Simulation summary

crystal & symmetry & case & functional & remark & result \\
\hline
CaCl2-type PtO$_{2}$ & - & neutral platinum vacancy defect (Vac$_{\mathrm{Pt}}$), 24-atom cell & PBEsol & doubtful: the moment doesn't fit the electron count, so bands are partly filled on this k-mesh & theoretical HOMO-LUMO gap 0.000 eV \\
LaRhAsO & P4/nmm & - & mBEEF & - & D(E) averaged from about 0.2 eV below to about 0.2 eV above E$_{F}$ 0.540 states/eV per atom \\
C1 F2 N2 Sr2 & #164 & (11-20) slab, 6.0 Å film & PBEsol & - & theoretical direct band gap 2.683 eV \\
Co2 Sn1 Y2 & #10 & - & r2SCAN & - & D(E) averaged from about 0.4 eV below to about 0.4 eV above E$_{F}$ 0.580 states/eV per atom; spin polarization near E$_{F}$ -14.09 %; maximum site-projected spin moment 1.508 μB \\
Ge1 In1 N2 Ti4 & #187 & (11-20) slab, 6.0 Å film & HSE06 & - & theoretical E$_{g}$ 0.00 eV \\
antiperovskite Ba$_{3}$SnO & #221 & - & optB86b-vdW & doubtful: it includes the strain energy of another functional's geometry & ΔE$_{f}$ -1.59 eV atom⁻¹ \\
V3GaN & Cmcm & - & HISS & - & D(E) averaged from about 0.4 eV below to about 0.4 eV above E$_{F}$ 0.431 states/eV per atom \\
delta′-SrSiO$_{3}$ & #14 & hydrogen on the oxygen site (H$_{\mathrm{O}}$) (site 3 of 6), 1 in 24 & r2SCAN & - & net spin magnetic moment per cell 1 μB; maximum site-projected spin moment 0.098 μB \\